## quartz (SiO<sub>2</sub>) (P3<sub>2</sub>21), carbon-gallium pair (C<sub>O</sub>–Ga<sub>Si</sub>), charge -1, spin 1, about C1 symmetry, nucleus: O with 2 Si at 1.60 to 1.63 Å, 2.79 Å from the atom with the most spin
HSE results
isotropic ¹⁷O hyperfine coupling a: -6.66 MHz
axial ¹⁷O hyperfine coupling b (A∥ = a + 2b): -1.81 MHz
quadrupole coupling eQVzz/h of ¹⁷O: -4.86 MHz
field-gradient asymmetry η: 0.33
net spin on the atom (in its Voronoi cell): 0.026 electrons
net s spin on the atom (in its PAW sphere): 0.002 electrons